Task: estimate the r²SCAN result for an O atom (neighbours Ga at 1.88 Å (which has 4 O), Ga at 2.00 Å (3 O), Zn at 2.08 Å (4 O), Zn at 2.30 Å (4 O); 2.47 Å from the defect) at an O vacancy (charge 0; the missing O was bonded to 2 Ga and 2 Zn; nearest metals Ga at 1.5 Å, Zn at 1.8 Å, Zn at 1.9 Å, Ga at 2.4 Å and Zn at 3.5 Å) in a-InGaZnO4 obtained at a quenching rate of 3 K ps⁻¹ (remark: such values missed their lab check; a learned potential made the glass; the sign means little, as η is near 1).
Answer: ¹⁷O quadrupolar coupling constant C_Q 1.93 MHz and EFG tensor asymmetry 0.98